Simulation summary

Task: estimate the DFT (r2SCAN) result for K4SeTe (space group R-3m, rhombohedral).
Answer: highest Gamma-point phonon wavenumber of the calculated cell 127.1 cm^-1

Q: What does DFT (PBEsol) give for Sc2Pd3Sn2 (space group R3m, rhombohedral)?
A: The ΔEf is -0.90 eV/atom.

Q: What does DFT (PBEsol) give for Ag2CuIn (space group Pmmm, orthorhombic)?
A: The wavenumber of the lowest-lying optical phonon at the Brillouin zone centre (negative if imaginary) is 82.87 cm^-1, the e-ph coupling constant is 0.366 and the electron MFP at 300 K is 14.62 nm.

Task: estimate the rVV10 result for Sn7GeAs8Se8 (space group P2, monoclinic) (at 2 GPa).
Answer: wavenumber of the lowest-lying optical phonon at the Brillouin zone centre (negative if imaginary) 23.16 cm^-1

Q: What does r2SCAN+D3(BJ) give for Cs2GeF2Cl4 (space group I4/mmm, tetragonal) (at 2 GPa)?
A: The calculated Eg^dir is 3.266 eV.

Q: What does MACE-MPA-0+D3(BJ) (machine-learned potential) give for CaGaH5 (space group P21)?
A: The mean atomic volume is 10.6 Å3/atom.

Task: estimate the DFT (r2SCAN) result for Ga7AlAs7Bi (space group R3m, rhombohedral) (remark: metallic, and in good metals electrons carry most of the heat; the lattice part leaves out scattering by electrons, so may be too high).
Answer: wavenumber of the lowest-lying optical phonon at the Brillouin zone centre (negative if imaginary) 25.08 cm^-1, average lattice thermal conductivity at 300 K 13.26 W/(m·K), κL (⊥ c, 300 K) 16.93 W/(m·K) and average lattice thermal conductivity of the isotopically pure crystal at 300 K 13.49 W/(m·K)

Q: What does SevenNet-0 (machine-learned potential) give for Co2Sn3Ge (space group Pn-3m, cubic)?
A: The bulk modulus B is 102 GPa.

Q: What does DFT (LDA) give for CdHgBe4S6 (space group P3m1)?
A: The mean atomic volume is 17.0 Å3/atom.

Q: What does HSE12 give for NaGaAs (space group C2/m, monoclinic)?
A: The calculated Eg^dir is 1.181 eV.

Task: estimate the DFT (PBEsol) result for Cs2ThIBr5 (space group Cm, monoclinic) (remark: doubtful).
Answer: harmonic mean of the directional hole effective masses 2.994 m_e

Q: What does hybrid DFT (HSE06) give for NbMo (space group Imma, orthorhombic)?
A: The DOS within ~0.2 eV of EF is 0.481 states/eV per atom and the average Fermi velocity is 7.559 10⁵ m/s.